First-principles data

Crystal	Symmetry	Functional	H quadrupolar coupling constant C_Q (absolute value) [MHz]	Highest-frequency H NQR line [MHz]
CsHS2O7	P-1	r2SCAN meta-GGA	0.162	0.127